Task: estimate the GGA-PBE result for the (10-10) TlCsI2 surface (space group P-3m1) (4.5 Å film).
Answer: surface energy 0.10 J/m2

Experiment gives the (110) surface of InP (F-43m) a surface energy of 0.86 J/m² (single crystal, (110) face, indentation bend fracture).
Q: What does MACE-MPA-0 (machine-learned potential) give for the (1 1 0) zinc-blende indium phosphide surface (22.8 Å film)?
A: The surface energy is 0.57 J/m2.